Simulation summary

According to DD-r²SCANH+SOC, Rb2Li2TeSe [Imma] (-1% uniaxial strain along [001]) has a theoretical band-gap energy of 3.92 eV.
At the HSE06 level, Mg3HgO4 [P-6m2] shows a theoretical lowest direct bandgap of 1.117 eV.